First-principles data

The band of the rock of CH2 bonded to C and Si (mixed with the rock of CH3 bonded to C; one mode per cell) at the reacting site after the step O-H* + Si(nPr)Cl3 → O-Si(nPr)Cl2* + HCl on amorphous SiO2 with 4.1 OH per nm² (1.5 nm² cell) was studied in r²SCAN+rVV10 (remark: one small patch, and a learned potential made the glass; the product may have lower forms), where its contribution of the assigned motion to the band equals 29 %.